1. low-density a-InGaZnO4 model with ρ = 5.24 g·cm⁻³, 24 Zn atoms, defect-free, quenched sample 8: DFT-r2SCAN (remark: not checked against measurements; a learned potential made the glass) mean Zn 1s core-level binding-energy shift in the initial-state approximation for the 22 sites bonded to 4 O, with respect to the mean of all Zn sites -0.04 eV
2. amorphous In-Ga-Zn oxide (In:Ga:Zn = 10:1:1), 6 Zn atoms, defect-free, quenched sample 3: DFT-r2SCAN (remark: not checked against measurements; a learned potential made the glass) mean Zn 1s core-level binding-energy shift in the initial-state approximation for the 3 sites bonded to 4 O, with respect to the mean of all Zn sites 0.14 eV, mean Zn 1s core-level binding-energy shift in the initial-state approximation for the 3 sites bonded to 5 O, with respect to the mean of all Zn sites -0.14 eV